{"formula": "carbon", "sg": "Fd-3m", "case": "Fe at an interstitial site (Fe_i)", "xc": "r2SCAN meta-GGA", "distance from the Fe atom to its nearest neighbour, C (charge +2) [Å]": 1.75, "distance from the Fe atom to its nearest neighbour, C (charge +1) [Å]": 1.74, "distance from the Fe atom to its nearest neighbour, C (charge 0) [Å]": 1.72, "distance from the Fe atom to its nearest neighbour, C (charge -1) [Å]": 1.69, "distance from the Fe atom to its nearest neighbour, C (charge -2) [Å]": 1.67}
{"formula": "4H-silicon carbide", "sg": "P6_3mc", "case": "Fe at an interstitial site (Fe_i)", "xc": "r2SCAN meta-GGA", "remark": "this charge state isn't settled", "distance from the Fe atom to its nearest neighbour, C (charge +1) [Å]": 2.07}